Simulation summary

compound & case & theory & remark & result \\
\hline
F in place of one Al atom 2.1 Å below the Al/Ru-terminated RuAl(110) surface & - & rev-vdW-DF2 & - & F height above the topmost atoms of the clean surface -1.61 Å; distance of F from the ideal lattice position 0.52 Å; F–Ru nearest-neighbour distance 2.13 Å; partial charge on F from Bader analysis -0.66 e; maximal displacement magnitude among host atoms 0.15 Å \\
F_Ni defect 1.7 Å beneath the Ni/Si-terminated (111) surface of NiSi & b < a < c setting, F relaxes off-site & rev-vdW-DF2 & metastable, as the impurity lies over 1 eV lower away from the site & F height above the topmost atoms of the clean surface -1.70 Å; distance of F from the ideal lattice position 0.95 Å; F–Si nearest-neighbour distance 1.78 Å; partial charge on F from Bader analysis -0.99 e; maximal displacement magnitude among host atoms 0.23 Å \\